Calculated properties

| formula | symmetry | case | method | remark | result |
|---|---|---|---|---|---|
| sodium copper lanthanum arsenide (NaCu2LaAs2) | P-3m1 | - | optB88-vdW | - | density of states within about 0.2 eV of the Fermi level 0.102 states/eV per atom |
| titanium molybdenum chromium nitride (TiMo2CrN4) | P3m1 | - | PBEsol | - | density of states within about 0.2 eV of the Fermi level 0.469 states/eV per atom |
| Mn3FeB3C | Pm | +0.8% biaxial strain in the (001) plane | r²SCAN | - | density of states within about 0.2 eV of the Fermi level 0.434 states/eV per atom; spin polarisation near the Fermi level -6.03 %; largest spin moment on one atom 2.479 μB |
| intermetallic Ba6InAu | I4/mmm | - | r²SCAN+rVV10 | - | density of states within about 0.2 eV of the Fermi level 0.950 states/eV per atom |
| molybdenum niobium telluride (Mo2NbTe6) | C2/m | on the lattice of Mo2VTe6 | rev-vdW-DF2 | - | density of states within about 0.2 eV of the Fermi level 0.678 states/eV per atom; spin polarisation near the Fermi level 11.29 %; largest spin moment on one atom 0.145 μB |
| Ta4VFe5 | P4/mmm | - | WC | doubtful | density of states within about 0.2 eV of the Fermi level 0.822 states/eV per atom; spin polarisation near the Fermi level 63.03 %; largest spin moment on one atom 1.401 μB |
| intermetallic Co2Ag2Ir3 | Cm | -0.8% biaxial strain in the (001) plane | HISS | - | density of states within about 0.2 eV of the Fermi level 0.244 states/eV per atom; spin polarisation near the Fermi level 17.98 %; largest spin moment on one atom 2.311 μB |
| CaCd | Pnma | - | MVS | - | density of states within about 0.2 eV of the Fermi level 0.733 states/eV per atom |
| V7Ir | I4/mmm | - | optB86b-vdW | - | density of states within about 0.2 eV of the Fermi level 0.887 states/eV per atom |
| cesium rhodium oxide (Cs3RhO4) | I4/mmm | - | AM05 | - | density of states within about 0.2 eV of the Fermi level 0.608 states/eV per atom; spin polarisation near the Fermi level 99.34 %; largest spin moment on one atom 0.898 μB |
| W2SeTe3 | Pm | +2.25% biaxial strain in the (001) plane, other dimensions held | r²SCAN+D3(BJ) | - | density of states within about 0.2 eV of the Fermi level 0.182 states/eV per atom; energy relative to the unstrained cell 15.42 meV/atom; mean in-plane stress, positive in tension 4.165 GPa |
| intermetallic TaCu2 | Fd-3m | - | PBEsol+SOC | - | density of states within about 0.2 eV of the Fermi level 1.709 states/eV per atom |
| zirconium tungsten nitride (Zr2W2N3) | C2/m | +0.8% uniaxial strain along [100] | MVS | - | density of states within about 0.2 eV of the Fermi level 0.234 states/eV per atom |
| intermetallic RhAgCuAl5 | P3m1 | - | LDA | - | density of states within about 0.2 eV of the Fermi level 0.348 states/eV per atom |
| intermetallic UPt2In | Fm-3m | - | HSE06 | not the ground state | density of states within about 0.2 eV of the Fermi level 0.754 states/eV per atom; spin polarisation near the Fermi level 42.32 %; largest spin moment on one atom 2.153 μB |
| intermetallic TaNbRe4Mo2 | P-4m2 | - | r²SCAN | - | density of states within about 0.2 eV of the Fermi level 0.777 states/eV per atom |